{"compound": "rutile germanium oxide", "space_group": "P4_2/mnm", "system": "substitutional osmium impurity at the germanium site, charge +1, spin 3/2, about D2h symmetry, nucleus: Os with 6 O at 1.93 to 1.94 Å, part of the defect and with the most spin", "method": "HSE06", "remark": "transition-metal guests' couplings missed their lab check; the ground state is unsure; much of the isotropic part may be the PAW potential's error; the PAW potential made test molecules' isotropic parts too large; the orbital term is left out, and may be large; the isotropic part lacks core polarization; in a test radical the isotropic part was over 25% off the all-electron value", "isotropic part of the ¹⁸⁹Os hyperfine tensor [MHz]": -291}